DFT results

[PBEsol] TaC (F-43m), (110) surface, 8.5 Å film: surface formation energy = 2.46 J m-2 [measured: TaC (phase not stated): mean surface energy 1.29 J/m² (1373 K)]
[PBE] L12 LaPd3 (Pm-3m), (111) surface, 7.2 Å film (remark: doubtful: it includes the strain energy of another functional's geometry): surface formation energy = 1.05 J m-2
[MACE-MPA-0 (machine-learned potential)] Ag3PS4 (Pmn21), (100) surface, 15.1 Å film: surface formation energy = 0.24 J m-2
[PBEsol] ReRu(11-20) slab (R-3m, no. 166), thickness t = 5.4 Å: surface formation energy = 3.29 J m-2